Formula, Symmetry, Case, Theory, Remark, Surface energy [J m-2]
(1 1 0) chalcopyrite copper aluminum sulfide surface, -, film thickness 7.5 Å, r²SCAN+D3(BJ), doubtful: it includes the strain energy of another functional's geometry, 0.81
lead calcium hydride (PbCaH4), "Pmn2_1, No. 31", "(1 0 0) face, film thickness 9.0 Å", GGA-PBEsol, -, 0.36